r²SCAN+rVV10 gives perovskite SrHfO3 with 1 Zn for Hf and 1 O vacancy in 8 formula units (lowest arrangement found, stress-free, space group P1, pseudocubic axes a ≤ b ≤ c) (remark: this method missed its lab check) a wavenumber of the soft transverse optical phonon polarised along a of 196 cm⁻¹, a soft-mode frequency along the b axis of 215 cm⁻¹, a soft-mode frequency (E ∥ c) of 215 cm⁻¹, a soft-mode fraction of the ionic dielectric constant along a of 0.11, a proportion of the ionic dielectric response along b arising from the soft phonon of 0.09 and a soft-mode fraction of the ionic dielectric tensor component ε$_{ion}$,cc of 0.10. HISS gives a Ga vacancy decorated with H near the interface of a pseudomorphic Al$_{0.25}$Ga$_{0.75}$N layer on GaN(0001) (4.2 Å into the Al0.25Ga0.75N from interface 1, the Ga face, (0001), of GaN against Al0.25Ga0.75N) (remark: one site in one model; a metastable level in HSE06; the defect moves or rebonds away from this site; the same calculation in HSE06 missed its lab check) a defect transition level (+4/+3) above E$_V$ of GaN of 0.91 eV and a defect transition level (+3/+2) above E$_V$ of GaN of 1.83 eV.